Calculated properties

With optB88-vdW//rev-vdW-DF2, we obtain for Ta(HN(CH3)2)(N(CH3)2)2(NH2) adsorbed on N-terminated ε-TaN(10-11) (remark: the same calculation in rev-vdW-DF2 missed its lab check) a formation energy (against Ta(s), CH4(g), NH3(g) and H2(g)) of 0.30 eV.
Calculations on IrF on N-precovered Ir(211) (3.7 N/nm²) (slab area 1.09 × 10⁻¹⁴ cm² per cell) with r2SCAN+rVV10//rev-vdW-DF2 (remark: the same calculation in rev-vdW-DF2 missed its lab check on clean surfaces) yield a formation energy (against Ir(s), HF(g) and H2(g)) of -0.05 eV and a change in adsorption energy from the clean surface (positive if weaker) of 0.30 eV.
With DFT-r2SCAN, we obtain for the N_O defect in a-In-Ga-Zn-O with a cation ratio of In:Ga:Zn = 2:1:2 (at an O site with original Zn–O bonds of 2.03 and 2.08 Å and In–O bonds of 2.11 and 2.25 Å, EF at the CBM, referenced to ½N2 and ½O2) (remark: a learned potential made the glass; not checked against measurements, and a related check on crystals missed; one site in one model; in a larger cell the conduction band may take its electrons) a formation energy (charge +1) of 5.08 eV.
Calculations on H adatom on the Mo(110) surface with an initial Cl areal density of 8.9 nm⁻² (slab area 1.12 × 10⁻¹⁴ cm² per cell) with RPBE//rev-vdW-DF2 (remark: the same calculation in rev-vdW-DF2 missed its lab check on clean surfaces; the layer rearranges into a higher form than its reference, and a lower one may exist) yield a formation energy (against H2(g)) of 0.04 eV and a change in adsorption energy from the clean surface (positive if weaker) of 0.62 eV.